{"formula": "cubic CdSc2S4", "sg": "#227", "xc": "PET-OMat-S (machine-learned potential)", "atomic volume [A^3/atom]": 22.7}
{"formula": "tetragonal Zn3Au4Ni(110) surface", "sg": "#123", "case": "4.4 Å thick", "xc": "HSE06 hybrid DFT", "calculated energy gap [eV]": 0.00}